| crystal | case | method | remark | net Rh loading per cycle at T = 100 °C [atoms/nm²] | net Rh loading per cycle at T = 200 °C [atoms/nm²] |
|---|---|---|---|---|---|
| thermal ALD cycle Rh(CH₂CHCH₂)(CO)₂/purge/O₃/purge/H₂/purge for Rh growth on Rh(111) | doses: 10 Pa for 2 s then 100 Pa for 10 s then 100 Pa for 10 s, with 5 s purges | a mean-field microkinetic model on rev-vdW-DF2 (worse than guessing on published processes) | this model missed its lab check; the model has no sink for the precursor's carbon, so any that stays limits growth; self-limited growth | 1.3 | 4.1 |